Computed values

* AlGaNAs [P1]: PET-OMAD-S (machine-learned potential) volume 16 Å³/atom
* InScAsCl [R3m]: optB88-vdW volume 30 Å³/atom